a mean-field microkinetic model on r2SCAN+rVV10//rev-vdW-DF2 (worse than guessing on published processes) predicts that thermal ALD of Rh on Rh(111) from Rh(CH2CHCH2)(CO)2, then O2, then CH3OH (doses: 10 Pa for 2 s then 100 Pa for 10 s then 100 Pa for 10 s, with 5 s purges) (remark: this model missed its lab check; the model has no sink for the precursor's carbon, so any that stays limits growth; the slab's lower magnetic state isn't used) has an onset temperature of the ALD window in a scan from 50 to 400 °C of 225 °C.
a mean-field microkinetic model on rev-vdW-DF2 (worse than guessing on published processes) gives thermal ALD of Ru on Ru(0001) from Ru(EtCp)2, then N2H4 (doses: 10 Pa for 2 s then 100 Pa for 10 s, with 5 s purges) (remark: this model missed its lab check; the model has no sink for the precursor's carbon, so any that stays limits growth; rests on which adsorbates are assumed to crowd each other; the precursor may go on decomposing, so the real window may end far lower; the film may be impure) an onset temperature of the ALD window in a scan from 50 to 400 °C of 350 °C.